Calculated properties

Ga<sub>2</sub>SSe [P-6m2] | PBE+D3(BJ) | length of lattice vector a: 3.694 Å | unit-cell parameter c: 15.73 Å
CrN<sub>3</sub>Ti<sub>2</sub> [P-3m1] | GGA-PBE | length of lattice vector a: 2.999 Å | unit-cell parameter c: 7.181 Å